Computed values

Task: estimate the ωB97M-V without VV10//ωB97X-D3(BJ) result for gaseous SeF3 (name: selenium trifluoride).
Answer: electric dipole moment 1.63 D

Task: estimate the ωB97M-V without VV10//ωB97X-D3(BJ) result for gaseous PFBr (name: bromofluorophosphorus).
Answer: electric dipole moment 0.82 D

Q: What does ωB97M-V without VV10//ωB97X-D3(BJ) give for gaseous ZnI (name: zinc monoiodide)?
A: The electric dipole moment is 2.27 D.

Q: What does ωB97M-V without VV10//ωB97X-D3(BJ) give for gaseous phenol?
A: The electric dipole moment is 1.28 D and the mean static electronic polarizability volume α′ is 11.2 Å3.

Task: estimate the scalar-relativistic r2SCAN result for the isolated neutral Ru–I diatomic system (lowest electronic state found, positive if the I end is positive).
Answer: dipole moment at R = 1.4 Å 0.18 D, dipole moment at R = 1.5 Å -0.12 D, dipole moment at R = 1.6 Å -1.05 D, dipole moment at R = 1.8 Å -1.39 D, dipole moment at R = 2 Å -1.83 D and dipole moment at R = 2.2 Å -2.48 D

Task: estimate the ωB97X-D3(BJ) result for gaseous Mo(OOH)Cl4.
Answer: electric dipole moment 1.86 D

Task: estimate the ωB97M-V without VV10//ωB97X-D3(BJ) result for gaseous NCl2Br (name: bromodichloroamine).
Answer: electric dipole moment 0.57 D and mean static electronic polarizability volume α′ 9.47 Å3

Q: What does ωB97M-V without VV10//ωB97X-D3(BJ) give for gaseous Nb(O)H2 (name: dihydridooxoniobium)?
A: The electric dipole moment is 3.96 D.

Task: estimate the PBE0-D3(BJ) result for gaseous [V(vinyl)4]2 (remark: a ground state's spin is unsure; a species has a lower, rearranged form).
Answer: molecular dipole moment 1.12 D, ε_HOMO -5.94 eV, theoretical H-L gap 3.06 eV, zero-point correction 873.5 kJ mol⁻¹, standard molar entropy at 298 K 722 J/(mol K) and calculated harmonic wavenumber of the strongest IR absorption band 497 1/cm

Q: What does ωB97X-D3(BJ) give for gaseous RhH2(EtCp)?
A: The electric dipole moment is 2.36 D.

Q: What does ωB97M-V without VV10//ωB97X-D3(BJ) give for gaseous BiH (name: bismuth monohydride)?
A: The electric dipole moment is 0.68 D.

Q: What does PBE0-D3(BJ) give for gaseous Ga(allyl)Cl2?
A: The molecular dipole moment is 2.72 D, the ε_HOMO is -7.47 eV, the theoretical H-L gap is 6.08 eV, the zero-point correction is 191.0 kJ mol⁻¹, the standard molar entropy at 298 K is 401 J/(mol K) and the calculated harmonic wavenumber of the strongest IR absorption band is 430 1/cm.

Task: estimate the PBE0-D3(BJ) result for gaseous Ir(dmae)3 (dmae: 2-dimethylaminoethoxo).
Answer: molecular dipole moment 7.25 D, ε_HOMO -4.50 eV, theoretical H-L gap 4.06 eV, zero-point correction 1155.7 kJ mol⁻¹, standard molar entropy at 298 K 594 J/(mol K) and calculated harmonic wavenumber of the strongest IR absorption band 3031 1/cm

Q: What does scalar-relativistic r2SCAN give for the isolated neutral Be–Mo diatomic system (lowest electronic state found, positive if the Mo end is positive)?
A: The dipole moment at R = 0.8 Å is 3.55 D, the dipole moment at R = 0.9 Å is 3.61 D, the dipole moment at R = 1 Å is 3.62 D, the dipole moment at R = 1.1 Å is 3.62 D, the dipole moment at R = 1.2 Å is 3.62 D and the dipole moment at R = 1.3 Å is 1.83 D.

Q: What does PBE0-D3(BJ) give for gaseous LaCp3(thf) (thf: tetrahydrofuran)?
A: The molecular dipole moment is 5.28 D, the ε_HOMO is -5.59 eV, the theoretical H-L gap is 5.08 eV, the zero-point correction is 970.0 kJ mol⁻¹, the standard molar entropy at 298 K is 630 J/(mol K) and the calculated harmonic wavenumber of the strongest IR absorption band is 776 1/cm.

Task: estimate the scalar-relativistic r2SCAN result for the isolated neutral B–V diatomic system (lowest electronic state found, positive if the V end is positive).
Answer: dipole moment at R = 0.35 Å 2.04 D, dipole moment at R = 0.4 Å 1.71 D, dipole moment at R = 0.45 Å 1.47 D, dipole moment at R = 0.5 Å 1.44 D, dipole moment at R = 0.6 Å 1.81 D and dipole moment at R = 0.7 Å 2.42 D